DFT results

compound; space group; method; dimensionless figure of merit at 900 K, optimized over hole concentration, with the phonon thermal conductivity scaled from 300 K
Sr₃(BO₃)As; P6₃/mmc; derived from AMSET without the carriers' screening of phonons (r²SCAN's bands fitted to HSE06's, with spin-orbit coupling), and from the phonons' Boltzmann equation (r²SCAN+rVV10); 0.264
CsGaSe₃; P2₁/c; derived from AMSET without the carriers' screening of phonons (r²SCAN's bands fitted to HSE06's, with spin-orbit coupling), and from the phonons' Boltzmann equation (r²SCAN+rVV10); 0.392